Simulation summary

Within DFT-LDA, Ti3Ta [#225] (remark: doubtful: it includes the strain energy of another functional's geometry) is found to have an energy of mixing from Ta and Ti in the Im-3m structure of 9.033 meV/atom.